Within transition-state theory on optB88-vdW//r²SCAN+rVV10 (no better than guessing on published processes), the initial uptake of bis(ethylcyclopentadienyl)ruthenium with no inhibitor on bare cubic TaN(100), distorted versus methylated amorphous SiO2 (a model of SiOCH), with 2.8 Si-CH3 and 1.4 OH per nm² (precursor at 10 Pa) (remark: r2SCAN+rVV10 missed its lab check on sticking probabilities; first steps on ideal surfaces, not a film's selectivity; one patch of a glass that a learned potential made; the slab may have a lower form; this approach missed its lab check on selectivity; uptake on SiOCH may be too high; uptake on TaN(100) may be too high) is found to have a log10 of the uptake rate on TaN(100) over that on SiOCH (250 °C) of 11.5 and a log10 of the uptake rate on TaN(100) over that on SiOCH (350 °C) of 8.9.